Computed values

| crystal | symmetry | case | functional | result |
|---|---|---|---|---|
| BeZn4Se3Te2 | Imm2 | Ga substituting for Zn (site 2 of 4), 1 in 12 | r2SCAN meta-GGA | substitutional energy 1.54 eV |
| Al3CuNi | P3m1 | neutral Ni monovacancy, 30-atom cell | r2SCAN meta-GGA | mean radial displacement of the defect's first coordination shell (positive outward) -0.010 Å; maximum host-atom displacement Δr_max 0.105 Å |